Simulation summary

Formula & Symmetry & Functional & n-type PF_max (300 K, τ = 10 fs) [μW/(cm K²)] & (S²σ)_max for electron doping along the highest-PF axis (CRTA, τ = 10 fs, T = 300 K) [μW/(cm K²)] & (S²σ)_max for hole doping (CRTA, τ = 10 fs, T = 300 K) [μW/(cm K²)] & Maximum p-type power factor along the best axis at 300 K (τ = 10 fs) [μW/(cm K²)] & S (undoped, T = 300 K) [μV/K] & Conductivity effective mass at an electron concentration of 10²⁰ cm⁻³ and 300 K [m0] \\
\hline
AlSi6As & P3m1 & Boltzmann transport at a constant relaxation time (r2SCAN's bands fitted to HSE06's, with spin-orbit coupling) & 11.5 & 17.3 & 5.1 & 8.0 & -226 & 0.37 \\